Computed values

When a surface Zn atom (bonded to 3 O, and to I of the adsorbate; 0.8 Å below the adsorbate-free surface's top heavy atom) beside reacted SiH2I2 (split into SiH2 (on O), I (on Zn) and I (on In)) on a-InGaZnO₄ with OH coverage of 6.9 nm⁻² (areal coverage of 0.86 per square nanometer) is calculated with HSE06 ΔSCF on r²SCAN+rVV10 geometries (remark: its lab check passed, but had no case like this; one small patch, and a learned potential made the glass; the surface is metastable, as it has a lower form; its calibration, in a metal, may not carry over; other products may be lower), the Zn 2p3/2 XPS peak position on a binding-energy scale zeroed at the adsorbate-free surface's vacuum level and calibrated with one measured line is 1026.48 eV.